crystal  case  functional  remark  smallest of the three pseudocubic lattice parameters [Å]  pseudocubic lattice parameter bpc, with apc ≤ bpc ≤ cpc [Å]  longest edge of the pseudocubic cell [Å]
gallium-doped tetragonal ZrO2 (space group P42/nmc) with Ga on 6.25% of its cation sites and compensating vacancies on 1.56% of its O sites  relaxed lattice parameters and positions (zero stress), one Zr30Ga2O63 SQS, no configurational averaging  LDA  not checked against measurements  5.020  5.026  5.097
tetragonal P42/nmc phase of ZrO2 with Ge on 6.25% of the cation sublattice and charge-uncompensated vacancies on 3.12% of the O sublattice  relaxed lattice parameters and positions (zero stress), one Zr30Ge2O62 SQS, no configurational averaging  HSE06  not checked against measurements; the tetragonal cell is distorted, and is tetragonal only on average  5.081  5.085  5.206
monoclinic Hf0.5Zr0.5O2 (P21/c) with 6.25% of its metal sites occupied by Si and 3.12% of its O sites empty, the vacancies being uncompensated  relaxed lattice parameters and positions (zero stress), one Hf15Zr15Si2O62 SQS, no configurational averaging  PBEsol  not checked against measurements  5.105  5.117  5.317
antipolar orthorhombic Pbca Hf0.5Zr0.5O2 with a bismuth cation fraction of 12.5% and a compensating oxygen-vacancy concentration of 3.12% of O sites  relaxed lattice parameters and positions (zero stress), one Hf14Zr14Bi4O62 SQS, no configurational averaging  r²SCAN+rVV10  not checked against measurements  5.065  5.139  5.278
tetragonal (P42/nmc) HfO2 with Lu on 12.5% of the cation sites and compensating vacancies on 3.12% of the O sites  stress-free, one quasi-random Hf28Lu4O62 cell  LDA  not checked against measurements  5.031  5.033  5.066
tetragonal (P42/nmc) HfO2 with Ca on 3.12% of the cation sites and compensating vacancies on 1.56% of the O sites  clamped to the polar phase's (111) plane at -2% biaxial strain, in its own lowest orientation, one quasi-random Hf31CaO63 cell  LDA  not checked against measurements; the tetragonal cell is distorted, and is tetragonal only on average  5.050  5.052  5.169
antipolar orthorhombic Pbca HfO2 with an ytterbium cation fraction of 12.5% and a compensating oxygen-vacancy concentration of 3.12% of O sites  relaxed lattice parameters and positions (zero stress), one Hf28Yb4O62 SQS, no configurational averaging  r²SCAN+rVV10  not checked against measurements  5.031  5.099  5.235
La,Ti-codoped t-Hf0.5Zr0.5O2 (P42/nmc) with 12.5% La and 6.25% Ti on the cation sublattice and 3.12% of O sites vacant for charge compensation  relaxed lattice parameters and positions (zero stress), one Hf13Zr13La4Ti2O62 SQS, no configurational averaging  r2SCAN  not checked against measurements; the tetragonal cell is distorted, and is tetragonal only on average  5.147  5.166  5.223
monoclinic (P21/c) ZrO2 with Zn on 3.12% of the cation sites and Mo on 3.12% of the cation sites  stress-free, one quasi-random Zr30ZnMoO64 cell  LDA  not checked against measurements  5.073  5.169  5.229
antipolar orthorhombic (Pbca) HfO2  clamped to the polar phase's (001) plane at -2% biaxial strain, in its own lowest orientation  LDA  not checked against measurements  4.878  5.079  5.181
antipolar orthorhombic Pbca ZrO2 with an ytterbium cation fraction of 18.8% and a compensating oxygen-vacancy concentration of 4.69% of O sites  relaxed lattice parameters and positions (zero stress), one Zr26Yb6O61 SQS, no configurational averaging  r²SCAN+rVV10  not checked against measurements; a more distorted form of the stress-free antipolar phase is lower  5.120  5.126  5.232
non-polar orthorhombic HfO2 (space group Pbcn) doped with 6.25 cat.% Si  polar-phase (111) in-plane lattice, ε∥ = +1%, this phase in its lowest-energy epitaxial orientation, single quasirandom Hf30Si2O64 supercell  r2SCAN  not checked against measurements  4.949  5.127  5.537